a cluster of 4 iron atoms on hydroxylated monoclinic HfO2(-111) with 2.3 terminal OH per nm² and 2.3 bridging OH per nm² (lowest form found, unreacted with the surface) was studied in r2SCAN+rVV10 (remark: this method missed its lab check), where its energy gain per atom on clustering of isolated adatoms (positive if clustering is favorable) equals 0.73 eV, its E_form per atom (vs. bulk metal) equals 2.07 eV, its E_b = (E_slab + n E_atom − E_cluster/slab)/n equals 2.82 eV and its binding energy relative to separate adsorbed clusters of 2 and 2 atoms (positive if bound) equals 1.17 eV.
the aqueous species MnBr(H2O)5⁺ (octahedral, sextet) was studied in B3LYP-D4/C-PCM with 12 explicit outer waters, where its mean length of the Mn–Br bonds equals 2.692 angstrom, its average Mn–O_w bond distance equals 2.236 angstrom, its number of hydrogen bonds donated to outer-sphere water molecules equals 9 and its H-bond count with outer waters (solute as acceptor) equals 4.
Within LAK on r2SCAN geometries, an O atom (bonded to 3 In and 1 Zn; 3.35 Å from the defect) at an O vacancy (charge +2; the missing O was bonded to 4 In; nearest metals In at 2.0 Å, In at 2.2 Å, In at 2.3 Å, In at 2.3 Å and Ga at 3.4 Å) in amorphous In-Ga-Zn oxide (In:Ga:Zn = 10:1:1) (remark: such values missed their lab check; a learned potential made the glass) is found to have a C_Q(¹⁷O) of -1.53 MHz.
A C atom (bonded to 1 O at 1.40 Å and 3 C at 1.63 to 1.67 Å; bonded to the added O; 0.9 Å into the 4H-SiC from the interface at the Si face (0001) of 4H-SiC) at a regular C-C bond with added O (charge 0; 0.5 Å into the 4H-SiC from the interface at the Si face (0001) of 4H-SiC) in a stack of model 4 of a 4H-SiC slab with SiO2-covered polar surfaces was studied in HSE06 ΔSCF (remark: atoms' shifts narrowly missed their lab check; one small model of the interface; a bond of the stack has broken; the named bond stays whole, and another breaks), where its C 1s core-level shift relative to the same atom in the defect-free structure equals 1.50 eV.
Within optB88-vdW//rev-vdW-DF2, the reaction H2O2* → 2 OH* on Rh(111) precovered with 1.3 hfac per nm² (1.57 nm² cell, hfac: hexafluoroacetylacetonate) (remark: the same calculation in rev-vdW-DF2 missed its lab check on clean surfaces' barriers; an adsorbed state may be short-lived; the saddle is mainly another motion than the bond's breaking) is found to have a forward barrier E_a,fwd, referenced to the adsorbed reactant of 0.02 eV.
gaseous CoCp(NMe3) (name: (cyclopentadienyl)(trimethylamine)cobalt) was studied in ωB97X-D3(BJ), where its shortest centre–ligand Co–C bond distance equals 2.121 angstrom, its longest centre–ligand distance r_max(Co–C) equals 2.183 angstrom, its d(Co–N) equals 2.050 angstrom and its Cp–Co–N bond angle equals 151 °.
a free-standing (101) slab of polar orthorhombic (Pca21) ZrO2 with 6 cation layers (polar axis c, with 3 H2O taken up on each face and 1 × (H⁺ taken off on the positive face and H⁺ added on the negative face) per 37 Å² cell) was studied in HSE06 on r2SCAN+rVV10 geometries (remark: not checked against measurements; the bare film is only metastable), where its H2O uptake energy per cell with respect to the clean slab (negative values favor uptake) equals -7.990 eV.
Within PBEsol on r2SCAN geometries, an O vacancy (2.0 Å into the monoclinic ZrO2(010) from the electrode's outer plane; nearest its centre are Zr at 1.9 Å, Zr at 2.0 Å and Ti at 2.1 Å) in a stack of TiN(001)/m-ZrO2(010)/TiN(001) stack (remark: atoms' shifts narrowly missed their lab check; one small model of the interface; the stack has a lower, rebuilt form; the stack's own moments are left out) is found to have a defect-induced initial-state Zr 3d CLS of a single atom at 3.6 Å from the centre of the defect of -0.08 eV and a defect-induced Ti 2p XPS binding energy shift in the initial-state approximation, averaged over 2 atoms located 3.6 Å from the center of the defect of -0.01 eV.